Relaxed structures from a DFT study of the Al vacancy at the Al core of the 30° Shockley partial in AlAs (F-43m)

They can include metastable forms and reference structures, such as a clean host or a free molecule. Learned potentials proposed many of the starting structures, and made any amorphous part.

The defect in the dipole's cell (Al287As288, charge -2, net moment 1 μB), relaxed in r2SCAN:
575
Lattice="21.4726 -19.6914 0.9582 20.3661 19.6914 -0.876 0 0 16.0645" pbc="T T T"
As 12.511 9.419 -0.369
Al 14.848 10.235 -0.253
Al 28.775 10.249 -0.325
As 17.218 6.143 -0.198
As 24.192 6.137 -0.165
Al 19.543 6.956 -0.165
Al 26.506 6.953 -0.222
As 19.515 9.414 -0.187
As 26.469 9.411 -0.237
Al 21.838 10.231 -0.183
As 14.872 12.695 -0.237
As 21.839 12.69 -0.155
Al 17.203 13.516 -0.164
Al 24.156 13.512 -0.184
As 21.954 2.859 -0.074
Al 17.282 3.686 -0.128
Al 24.267 3.679 -0.094
As 17.267 15.972 -0.086
As 24.188 15.97 -0.111
Al 19.599 16.806 -0.059
Al 15.193 0.406 0.044
As 12.933 -0.436 0.095
As 19.778 -0.411 0.06
As 26.96 -0.364 0.146
Al 22.09 0.402 0.057
As 24.631 -3.663 0.224
Al 19.908 -2.866 0.175
Al 29.359 0.517 0.214
Al 12.98 -2.895 0.268
Al 26.968 -2.826 0.282
As 29.349 -6.94 0.402
As 31.708 -3.549 0.447
Al 10.74 -6.255 0.457
Al 31.667 -6.033 0.504
As 10.738 -3.843 0.467
As 8.405 -7.001 0.585
Al 6.13 -2.875 0.711
Al 34.097 -2.707 0.772
As 6.206 -0.409 0.873
Al 3.949 0.43 0.943
As 41.267 -0.423 1.047
As 34.041 -0.297 1.039
Al 38.961 0.401 1.095
As 4.234 2.883 1.194
Al 6.598 3.674 1.271
Al 34.454 3.73 1.425
As 6.653 6.142 1.373
As 34.589 6.191 1.48
As 32.27 2.761 1.632
Al 8.999 6.931 1.553
Al 29.963 7.018 1.64
Al 11.344 10.27 1.616
As 11.43 2.811 1.665
As 13.704 6.135 1.714
As 29.938 9.464 1.665
Al 13.751 3.67 1.788
As 27.664 6.155 1.78
Al 23.028 6.95 1.842
Al 16.035 6.955 1.796
As 16.02 9.416 1.768
As 22.994 9.408 1.823
Al 18.349 10.233 1.819
Al 25.31 10.223 1.78
As 18.363 12.692 1.846
As 25.3 12.678 1.809
As 18.461 2.863 1.902
As 25.42 2.862 1.919
Al 20.779 3.677 1.919
Al 27.724 3.692 1.856
As 20.709 6.135 1.852
Al 20.687 13.513 1.863
As 20.739 15.973 1.941
Al 23.062 16.808 1.921
As 9.534 -0.596 1.992
Al 25.595 0.405 2.042
Al 21.068 -15.989 2.146
As 16.307 -0.412 2.095
As 23.281 -0.417 2.063
Al 11.712 0.379 2.06
Al 18.611 0.408 2.061
As 18.76 -16.822 2.171
As 21.143 -13.525 2.232
Al 23.465 -12.703 2.247
As 21.092 -3.687 2.189
Al 16.43 -2.869 2.206
Al 23.412 -2.871 2.202
Al 16.52 -12.693 2.281
As 16.534 -10.233 2.315
As 23.497 -10.238 2.28
Al 18.845 -9.418 2.275
Al 25.826 -9.417 2.33
As 18.828 -6.96 2.262
As 25.833 -6.951 2.311
Al 14.177 -6.154 2.337
Al 21.144 -6.144 2.253
As 14.13 -3.696 2.288
As 28.168 -3.641 2.317
Al 11.895 -9.443 2.444
Al 28.166 -6.109 2.386
Al 9.554 -2.961 2.445
Al 30.503 -2.722 2.436
As 30.536 -0.251 2.412
As 30.495 -10.28 2.475
As 11.879 -6.995 2.477
As 32.834 -6.946 2.527
Al 7.244 -6.198 2.61
Al 35.174 -6.141 2.713
As 7.251 -3.755 2.678
As 35.225 -3.687 2.77
Al 37.568 -2.873 2.878
Al 7.513 0.399 2.853
As 2.837 -0.418 2.957
Al 0.541 0.415 3.009
Al 35.394 0.387 2.957
As 37.731 -0.415 3.054
As 7.798 2.835 3.283
As 35.662 2.85 3.361
Al 31.141 3.795 3.502
Al 33.421 6.983 3.495
Al 10.173 3.584 3.602
As 10.178 6.073 3.594
As 31.095 6.236 3.635
As 12.51 9.416 3.648
Al 12.507 6.938 3.698
Al 28.783 10.244 3.693
As 14.947 2.853 3.835
As 17.213 6.133 3.819
Al 26.504 6.963 3.789
As 19.515 9.409 3.83
As 26.471 9.42 3.781
Al 14.843 10.242 3.763
Al 21.838 10.228 3.835
As 14.861 12.708 3.777
Al 24.163 13.511 3.833
As 21.949 2.858 3.939
As 28.859 2.866 3.857
Al 17.276 3.674 3.892
Al 24.257 3.677 3.916
As 24.193 6.137 3.85
Al 19.539 6.949 3.853
As 21.844 12.688 3.861
Al 17.195 13.521 3.851
As 17.247 15.981 3.928
As 24.208 15.973 3.907
Al 19.578 16.808 3.955
As 19.805 -0.418 4.063
As 26.631 -0.441 4.114
Al 15.099 0.4 4.083
Al 22.107 0.402 4.058
Al 28.903 0.375 4.078
As 22.214 -16.813 4.151
Al 17.583 -16.002 4.183
Al 24.546 -15.987 4.166
Al 19.973 -12.71 4.245
As 17.61 -3.696 4.209
As 24.578 -3.704 4.234
Al 19.917 -2.875 4.186
As 12.778 -0.429 4.174
As 17.663 -13.534 4.272
As 24.622 -13.525 4.258
Al 26.957 -12.714 4.328
As 19.999 -10.247 4.28
Al 15.369 -9.433 4.332
Al 22.318 -9.43 4.284
As 15.353 -6.976 4.326
As 22.306 -6.971 4.269
Al 17.66 -6.153 4.271
Al 24.631 -6.159 4.302
Al 12.958 -2.882 4.295
Al 26.904 -2.882 4.276
As 13.065 -10.261 4.419
As 26.991 -10.247 4.351
As 29.339 -6.957 4.418
Al 29.326 -9.431 4.459
Al 10.702 -6.162 4.487
Al 31.673 -6.11 4.518
As 10.659 -3.692 4.508
As 31.704 -3.641 4.454
As 8.399 -6.997 4.604
Al 6.164 -2.898 4.724
Al 31.979 0.557 4.735
Al 34.057 -2.848 4.772
As 6.36 -0.431 4.871
As 34.217 -0.392 5.007
Al 4.049 0.415 4.955
As 41.17 -0.417 5.06
Al 38.856 0.412 5.095
As 4.251 2.875 5.208
Al 6.603 3.68 5.277
Al 34.52 3.689 5.374
As 6.654 6.145 5.384
As 32.209 2.9 5.505
As 34.562 6.153 5.484
Al 9 6.932 5.566
Al 11.346 10.259 5.638
As 11.394 2.783 5.699
As 13.694 6.117 5.734
Al 29.955 6.994 5.664
As 29.939 9.443 5.686
Al 13.738 3.647 5.811
Al 27.702 3.695 5.836
As 27.652 6.154 5.796
Al 16.029 6.944 5.811
As 16.016 9.408 5.779
As 22.994 9.403 5.84
Al 18.346 10.228 5.833
Al 25.309 10.217 5.8
As 25.296 12.671 5.831
As 18.47 2.86 5.917
As 25.403 2.86 5.938
Al 20.786 3.675 5.939
As 20.713 6.132 5.869
Al 23.031 6.946 5.859
As 18.361 12.689 5.854
Al 20.685 13.511 5.874
As 20.735 15.972 5.945
Al 23.054 16.809 5.927
As 16.348 -0.424 6.061
As 23.224 -0.429 6.104
As 30.173 -0.409 6.088
Al 18.64 0.406 6.054
Al 25.514 0.405 6.105
As 18.725 -16.82 6.185
Al 21.044 -15.992 6.163
As 21.128 -13.53 6.247
As 21.078 -3.699 6.21
Al 16.446 -2.881 6.209
Al 23.395 -2.884 6.223
Al 11.657 0.374 6.239
Al 16.502 -12.716 6.29
Al 23.451 -12.707 6.264
As 16.52 -10.254 6.332
As 23.484 -10.246 6.297
Al 18.833 -9.434 6.292
Al 25.813 -9.434 6.35
As 18.818 -6.974 6.283
As 25.81 -6.973 6.326
Al 14.189 -6.178 6.339
Al 21.134 -6.157 6.272
As 14.15 -3.721 6.276
As 28.105 -3.692 6.323
Al 11.898 -9.473 6.433
As 11.892 -7.029 6.438
Al 28.141 -6.151 6.404
Al 30.435 -2.838 6.375
As 30.494 -10.281 6.491
As 32.836 -6.958 6.557
Al 7.242 -6.217 6.635
Al 9.545 -3.017 6.62
Al 35.17 -6.136 6.735
As 7.235 -3.772 6.72
As 35.205 -3.667 6.816
Al 37.556 -2.867 6.897
As 2.826 -0.414 6.921
Al 0.529 0.419 6.975
Al 7.356 0.431 6.974
As 37.643 -0.401 7.082
Al 35.306 0.45 7.144
As 9.539 -0.61 7.242
As 7.775 2.856 7.306
As 35.606 2.892 7.406
Al 33.423 6.968 7.518
Al 10.165 3.601 7.633
Al 31.115 3.683 7.593
As 10.171 6.084 7.611
As 31.115 6.151 7.633
Al 12.506 6.939 7.717
As 12.512 9.414 7.669
Al 28.778 10.228 7.709
As 14.972 2.856 7.849
As 17.22 6.14 7.834
Al 26.502 6.949 7.815
As 19.514 9.41 7.845
As 26.468 9.405 7.8
Al 14.846 10.238 7.774
As 14.867 12.704 7.787
Al 24.151 13.502 7.85
As 28.833 2.876 7.855
Al 17.293 3.683 7.906
Al 24.263 3.675 7.948
As 24.189 6.132 7.873
Al 19.546 6.952 7.87
Al 21.836 10.225 7.852
As 21.834 12.684 7.877
Al 17.201 13.519 7.861
As 17.258 15.98 7.932
As 24.17 15.961 7.921
Al 29 0.436 8.046
As 21.952 2.854 7.965
Al 19.589 16.81 7.965
As 12.998 -0.465 8.134
As 19.777 -0.42 8.098
As 26.709 -0.423 8.105
Al 15.247 0.411 8.072
Al 22.081 0.398 8.103
As 22.211 -16.813 8.156
Al 17.564 -16 8.203
Al 24.545 -15.987 8.175
As 17.601 -3.698 8.23
Al 19.909 -2.877 8.208
As 17.648 -13.534 8.29
As 24.619 -13.526 8.269
Al 19.965 -12.713 8.261
Al 26.957 -12.721 8.345
As 19.994 -10.25 8.297
Al 22.314 -9.432 8.302
As 15.344 -6.982 8.348
As 22.305 -6.972 8.287
Al 17.653 -6.157 8.291
Al 24.629 -6.157 8.32
As 24.578 -3.699 8.252
Al 13.022 -2.929 8.301
Al 26.903 -2.875 8.297
As 13.051 -10.265 8.436
As 26.99 -10.254 8.369
Al 15.361 -9.441 8.35
As 29.336 -6.961 8.436
As 31.679 -3.611 8.449
Al 29.326 -9.435 8.477
Al 10.751 -6.314 8.485
Al 31.665 -6.092 8.531
As 10.783 -3.901 8.493
As 8.407 -7.02 8.619
Al 6.107 -2.901 8.741
Al 34.037 -2.813 8.836
As 6.146 -0.428 8.9
Al 3.902 0.441 8.978
As 41.21 -0.415 9.052
Al 38.899 0.413 9.081
As 34.172 -0.366 9.183
As 4.229 2.887 9.228
Al 6.596 3.678 9.31
As 6.65 6.143 9.409
Al 34.523 3.737 9.47
As 34.576 6.188 9.519
As 32.217 3.001 9.635
Al 8.997 6.934 9.589
As 11.443 2.817 9.693
As 13.707 6.138 9.748
Al 29.971 6.975 9.666
As 29.946 9.428 9.691
Al 11.344 10.267 9.654
As 9.598 -0.619 9.792
Al 13.767 3.676 9.821
As 27.669 6.139 9.814
Al 16.039 6.957 9.826
As 16.02 9.418 9.795
Al 18.349 10.234 9.848
Al 25.313 10.221 9.817
As 25.302 12.678 9.842
As 18.472 2.862 9.94
Al 27.736 3.679 9.9
As 20.715 6.134 9.888
Al 23.034 6.948 9.882
As 22.996 9.406 9.858
As 18.36 12.694 9.871
Al 20.684 13.515 9.892
As 25.431 2.855 9.962
Al 20.791 3.676 9.963
As 20.731 15.975 9.965
Al 23.051 16.808 9.952
As 16.341 -0.417 10.127
As 23.271 -0.423 10.12
As 30.07 -0.434 10.069
Al 11.795 0.396 10.063
Al 18.64 0.408 10.107
Al 25.579 0.399 10.12
As 18.725 -16.818 10.191
Al 21.046 -15.991 10.171
As 21.086 -3.692 10.228
Al 16.451 -2.876 10.24
Al 23.404 -2.878 10.245
As 21.128 -13.528 10.26
Al 16.516 -12.699 10.317
Al 23.452 -12.71 10.28
As 23.484 -10.248 10.313
Al 18.839 -9.425 10.31
As 18.823 -6.966 10.299
As 25.808 -6.974 10.343
Al 21.139 -6.15 10.289
As 14.156 -3.717 10.323
As 28.096 -3.696 10.341
As 16.527 -10.24 10.351
Al 25.812 -9.434 10.366
Al 14.189 -6.176 10.368
Al 28.138 -6.152 10.422
Al 9.575 -3.022 10.425
Al 30.422 -2.839 10.395
Al 32.216 0.664 10.37
As 30.493 -10.279 10.51
Al 11.903 -9.476 10.475
As 11.894 -7.03 10.505
As 32.835 -6.946 10.568
Al 7.248 -6.203 10.64
Al 35.181 -6.153 10.75
As 7.258 -3.753 10.7
As 35.233 -3.696 10.819
Al 7.497 0.4 10.798
Al 37.585 -2.882 10.913
As 2.804 -0.418 10.977
Al 0.515 0.423 11.017
As 37.81 -0.429 11.094
Al 35.51 0.377 11.171
As 7.822 2.819 11.302
As 35.654 2.856 11.433
Al 10.195 3.593 11.64
As 10.18 6.079 11.623
Al 33.439 6.989 11.56
Al 31.164 3.814 11.711
As 31.11 6.25 11.682
Al 12.509 6.945 11.734
As 12.51 9.422 11.686
Al 28.789 10.238 11.718
As 17.216 6.139 11.85
Al 26.518 6.953 11.832
As 26.477 9.412 11.813
Al 14.847 10.237 11.793
As 14.867 12.698 11.81
As 14.957 2.86 11.867
As 28.905 2.861 11.899
Al 17.283 3.68 11.924
As 24.204 6.132 11.889
Al 19.542 6.955 11.885
As 19.516 9.415 11.86
Al 21.838 10.233 11.866
As 21.844 12.694 11.891
Al 17.199 13.515 11.884
Al 24.164 13.516 11.864
As 24.211 15.979 11.931
As 21.97 2.858 11.984
Al 24.283 3.671 11.97
As 17.258 15.972 11.962
Al 19.586 16.808 11.989
As 19.829 -0.412 12.121
Al 15.121 0.407 12.095
Al 22.141 0.404 12.132
Al 29.04 0.392 12.145
As 22.204 -16.807 12.172
Al 17.586 -15.997 12.227
Al 24.54 -15.984 12.198
Al 19.926 -2.869 12.23
As 12.812 -0.433 12.162
As 26.732 -0.418 12.164
As 17.663 -13.529 12.31
As 24.62 -13.521 12.289
Al 19.975 -12.707 12.28
As 20 -10.243 12.315
Al 22.32 -9.425 12.319
As 22.311 -6.964 12.306
Al 17.665 -6.148 12.31
Al 24.636 -6.149 12.339
As 17.617 -3.69 12.252
As 24.589 -3.692 12.274
Al 12.968 -2.89 12.312
Al 26.917 -2.868 12.328
Al 26.957 -12.711 12.365
As 26.994 -10.243 12.386
Al 15.375 -9.428 12.373
As 15.358 -6.972 12.369
As 13.072 -10.256 12.463
Al 29.33 -9.422 12.496
As 29.346 -6.945 12.451
Al 10.708 -6.172 12.496
Al 31.676 -6.067 12.547
As 10.671 -3.703 12.499
As 31.706 -3.58 12.462
As 8.403 -7 12.63
Al 6.169 -2.887 12.753
Al 34.097 -2.842 12.843
As 6.372 -0.421 12.851
Al 4.052 0.415 12.954
Al 32.332 0.676 12.975
As 41.22 -0.421 13.093
Al 38.928 0.418 13.143
As 34.48 -0.445 13.229
As 4.255 2.874 13.231
Al 6.615 3.664 13.31
As 6.66 6.135 13.412
Al 34.582 3.734 13.498
As 34.6 6.194 13.545
Al 9.003 6.934 13.601
As 11.417 2.808 13.72
As 32.287 3.02 13.704
Al 29.966 7.015 13.715
As 29.942 9.461 13.718
Al 11.341 10.282 13.671
Al 13.747 3.664 13.843
As 13.701 6.13 13.765
As 27.674 6.144 13.834
Al 16.034 6.953 13.843
As 16.02 9.414 13.812
Al 25.313 10.223 13.829
Al 27.763 3.679 13.911
As 20.713 6.138 13.899
Al 23.033 6.951 13.89
As 22.996 9.409 13.87
Al 18.349 10.232 13.865
As 18.364 12.691 13.89
As 25.3 12.678 13.859
Al 20.688 13.516 13.907
As 18.469 2.865 13.95
As 25.454 2.859 13.987
Al 20.787 3.68 13.971
As 20.744 15.975 13.979
Al 23.066 16.813 13.96
As 16.328 -0.414 14.099
Al 18.627 0.41 14.091
As 18.737 -16.811 14.221
Al 21.052 -15.985 14.194
Al 16.435 -2.87 14.243
As 23.326 -0.407 14.166
As 30.361 -0.326 14.157
Al 11.649 0.383 14.18
Al 25.659 0.407 14.198
As 21.137 -13.521 14.28
Al 16.531 -12.687 14.339
Al 23.459 -12.698 14.298
As 23.494 -10.235 14.329
Al 18.848 -9.414 14.33
As 18.831 -6.955 14.321
Al 21.148 -6.139 14.309
As 14.137 -3.702 14.316
As 21.1 -3.68 14.251
Al 23.422 -2.864 14.27
As 16.538 -10.228 14.373
Al 25.824 -9.417 14.383
As 25.83 -6.952 14.359
Al 14.183 -6.158 14.374
Al 28.161 -6.116 14.437
As 28.15 -3.652 14.358
Al 30.489 -2.773 14.431
As 30.495 -10.276 14.525
Al 11.898 -9.445 14.471
As 11.883 -6.999 14.474
As 32.83 -6.929 14.591
Al 9.554 -2.969 14.596
Al 7.244 -6.199 14.662
As 7.246 -3.756 14.743
Al 35.179 -6.151 14.774
As 35.233 -3.706 14.859
Al 37.577 -2.875 14.938
As 2.861 -0.412 14.948
As 9.588 -0.588 14.957
Al 0.563 0.419 15.018
Al 7.423 0.412 14.969
As 37.814 -0.426 15.142
Al 35.5 0.373 15.329
As 7.785 2.847 15.336
As 35.671 2.865 15.484
As 10.174 6.079 15.642
Al 33.437 7.017 15.57
Al 10.17 3.591 15.661
As 31.129 6.226 15.691
Al 12.505 6.943 15.747
Al 31.225 3.772 15.814
As 14.964 2.859 15.882
As 28.927 2.92 15.933
As 22.222 -16.809 16.186
Al 24.555 -15.987 16.205
Al 17.589 -15.993 16.257
As 17.676 -13.524 16.33
As 24.628 -13.523 16.299
Al 19.984 -12.701 16.299
As 20.012 -10.236 16.331
Al 22.331 -9.414 16.336
As 22.33 -6.951 16.321
Al 17.654 -6.14 16.324
As 17.597 -3.682 16.264
Al 26.966 -12.718 16.373
As 26.999 -10.246 16.398
Al 15.369 -9.413 16.388
As 15.343 -6.956 16.383
Al 24.657 -6.127 16.354
As 13.058 -10.22 16.473
Al 29.332 -9.418 16.51
